First-principles data

According to GGA-PBEsol, ordered PtS0.5Se0.5Te (P3m1) has a C33 of 69.45 GPa and a C44 of 43.18 GPa.

At the LDA level, ordered Ge0.5SiSn0.5C (P3m1) shows a C33 of 294.1 GPa and a C44 of 49.12 GPa.

According to GGA-PBEsol, Hf2Zr2CN3 (P-3m1) has a C33 of 564.0 GPa, a C44 of 130.2 GPa, a Hill-averaged Poisson ratio of 0.243, a longitudinal sound velocity vl (polycrystalline) of 6.786 km/s, a vt (polycrystal) of 3.952 km/s and a Debye characteristic temperature from elastic data of 573.2 K.

According to GGA-PBE, MoGaSi (P3212) has a C33 of 414.9 GPa and a C44 of 106.1 GPa.

According to GGA-PBE, HfTaNbC3 (I4mm) has a C33 of 634.7 GPa, a C44 of 177.7 GPa, a Hill-averaged Poisson ratio of 0.212, a longitudinal sound velocity vl (polycrystalline) of 6.947 km/s, a vt (polycrystal) of 4.198 km/s and a Debye characteristic temperature from elastic data of 609.9 K.

According to GGA-PBEsol, CoCuSn2 (P-3m1) has a C33 of 187.6 GPa, a C44 of 70.08 GPa and a Hill-averaged Poisson ratio of 0.319.

At the GGA-PBEsol level, LaNbGe3 (P63/mmc) shows a C33 of 186.7 GPa, a C44 of 68.21 GPa, a highest Γ-point phonon frequency of the simulation cell of 275.7 cm^-1, a Hill-averaged Poisson ratio of 0.238, a longitudinal sound velocity vl (polycrystalline) of 5.190 km/s and a vt (polycrystal) of 3.043 km/s.

At the LDA level, KAuCl4 (I4/mcm) shows a C33 of 29.89 GPa and a C44 of 0.68 GPa.

At the GGA-PBEsol level, MoSiC2 (P-4m2) shows a C33 of 354.5 GPa, a C44 of 63.01 GPa and a Hill-averaged Poisson ratio of 0.363.

According to GGA-PBE, AuCuSn2 (P-6m2) has a C33 of 135.7 GPa and a C44 of 38.75 GPa.

At the GGA-PBE level, ordered Si0.5Ge0.1Sn0.4 (R3m) shows a C33 of 122.2 GPa, a C44 of 34.66 GPa, a Hill-averaged Poisson ratio of 0.221 and an empirical-model Hv of 5.827 GPa.

At the LDA level, GeSb2SeTe3 (R3m) shows a C33 of 51.55 GPa, a C44 of 34.92 GPa and a Hill-averaged Poisson ratio of 0.236.

At the GGA-PBE level, TaSiC2 (P63mc) shows a C33 of 397.1 GPa and a C44 of 58.64 GPa.

At the GGA-PBE level, La4BiSb (I4mm) shows a C33 of 101.0 GPa, a C44 of 23.72 GPa, a Hill-averaged Poisson ratio of 0.263, a longitudinal sound velocity vl (polycrystalline) of 3.435 km/s, a vt (polycrystal) of 1.948 km/s and a Debye characteristic temperature from elastic data of 199.7 K.

At the GGA-PBEsol level, LiSr3AsO6 (R-3c) shows a C33 of 194.7 GPa, a C44 of 47.52 GPa, a highest Γ-point phonon frequency of the simulation cell of 648.0 cm^-1, a Hill-averaged Poisson ratio of 0.268, a longitudinal sound velocity vl (polycrystalline) of 6.056 km/s and a vt (polycrystal) of 3.409 km/s.

According to GGA-PBEsol, ordered CuIn0.5Ga0.5O2 (P-3m1) has a C33 of 422.9 GPa, a C44 of 21.92 GPa, a Hill-averaged Poisson ratio of 0.367, a longitudinal sound velocity vl (polycrystalline) of 5.706 km/s, a vt (polycrystal) of 2.611 km/s and a Debye characteristic temperature from elastic data of 380.5 K.

According to LDA, KRbSn2O3 (R-3m) has a C33 of 57.31 GPa, a C44 of 17.47 GPa, a highest Γ-point phonon frequency of the simulation cell of 719.2 cm^-1, a Hill-averaged Poisson ratio of 0.205, a longitudinal sound velocity vl (polycrystalline) of 3.787 km/s and a vt (polycrystal) of 2.307 km/s.

At the GGA-PBE level, ordered Hf0.5Ti0.5N (P4/nmm) shows a C33 of 509.5 GPa, a C44 of 132.0 GPa, a Hill-averaged Poisson ratio of 0.238, a longitudinal sound velocity vl (polycrystalline) of 6.964 km/s, a vt (polycrystal) of 4.083 km/s and a Debye characteristic temperature from elastic data of 610.1 K.

According to GGA-PBEsol, HgZn2Te3 (P3m1) has a C33 of 84.93 GPa and a C44 of 17.34 GPa.

According to GGA-PBEsol, Li4TaBiNb2O12 (R3) has a C33 of 241.2 GPa, a C44 of 81.65 GPa, a highest Γ-point phonon frequency of the simulation cell of 870.7 cm^-1, a Hill-averaged Poisson ratio of 0.230, a longitudinal sound velocity vl (polycrystalline) of 6.009 km/s and a vt (polycrystal) of 3.557 km/s.

At the GGA-PBE level, ordered LiMg0.5Zn0.5Ag2 (R-3m) shows a C33 of 109.8 GPa and a C44 of 16.14 GPa.

According to GGA-PBEsol, Zn2CdF2Br4 (I4/mmm) has a C33 of 118.5 GPa, a C44 of 7.94 GPa, a highest Γ-point phonon frequency of the simulation cell of 509.8 cm^-1, a Hill-averaged Poisson ratio of 0.321, a longitudinal sound velocity vl (polycrystalline) of 3.571 km/s and a vt (polycrystal) of 1.834 km/s.

At the r²SCAN level, Rb5Ca2As3 (I4/mmm) shows a C33 of 36.04 GPa, a C44 of 10.58 GPa, a Hill-averaged Poisson ratio of 0.245, a longitudinal sound velocity vl (polycrystalline) of 3.372 km/s, a vt (polycrystal) of 1.958 km/s and a Debye characteristic temperature from elastic data of 195.6 K.

At the LDA level, Bi2SSeTe (R3m) shows a C33 of 51.00 GPa and a C44 of 30.09 GPa.

At the GGA-PBEsol level, Ca2SbCl (P3m1) shows a C33 of 50.38 GPa, a C44 of 5.55 GPa, a Hill-averaged Poisson ratio of 0.356, a longitudinal sound velocity vl (polycrystalline) of 3.759 km/s, a vt (polycrystal) of 1.775 km/s and a Debye characteristic temperature from elastic data of 185.2 K.

According to r²SCAN+D4, Al2SSe (P-6m2) has a C33 of 30.60 GPa, a C44 of 7.41 GPa and a highest Γ-point phonon frequency of the simulation cell of 485.5 cm^-1.

According to GGA-PBEsol, Y3Si2I (P-3m1) has a C33 of 77.32 GPa and a C44 of 39.78 GPa.

According to GGA-PBEsol, RbWN2F (P4/mmm) has a C33 of 217.3 GPa, a C44 of 83.59 GPa and a Hill-averaged Poisson ratio of 0.233.

According to GGA-PBEsol, IrPd2NiGe2 (P4/nmm) has a C33 of 307.4 GPa and a C44 of 25.27 GPa.

According to GGA-PBEsol, NiAgIn (P3m1) has a C33 of 189.1 GPa, a C44 of 27.23 GPa, a Hill-averaged Poisson ratio of 0.409, a longitudinal sound velocity vl (polycrystalline) of 4.021 km/s, a vt (polycrystal) of 1.579 km/s and a Debye characteristic temperature from elastic data of 212.9 K.

According to GGA-PBEsol, ordered AlP0.25As0.75 (I-42m) has a C33 of 112.6 GPa, a C44 of 53.20 GPa, a Hill-averaged Poisson ratio of 0.271, an empirical-model Hv of 6.174 GPa, a longitudinal sound velocity vl (polycrystalline) of 6.201 km/s and a vt (polycrystal) of 3.473 km/s.

At the GGA-PBE level, ordered WGe0.5Si1.5 (P4mm) shows a C33 of 465.9 GPa, a C44 of 184.8 GPa, a Hill-averaged Poisson ratio of 0.171, a longitudinal sound velocity vl (polycrystalline) of 6.528 km/s, a vt (polycrystal) of 4.111 km/s and a Debye characteristic temperature from elastic data of 557.2 K.